compound & system & functional & remark & C_Q(⁹¹Zr) [MHz] & quadrupole asymmetry parameter & integrated spin magnetization in the atom's Voronoi volume [electrons] & N_s↑ − N_s↓ in the atom's PAW sphere [electrons] & integrated p spin density inside the atomic PAW sphere [electrons] & d-projected spin magnetization within the atom's PAW sphere [electrons] \\
\hline
monoclinic zirconium dioxide & Ca_Zr defect, charge -1, spin 1/2, about C1 symmetry, nucleus: Zr with 7 O at 2.04 to 2.24 Å, 2.12 Å from the atom with the most spin & HSE06 hybrid DFT & this charge is never the stable one & -10.1 & 0.78 & -0.015 & -0.003 & -0.001 & -0.013 \\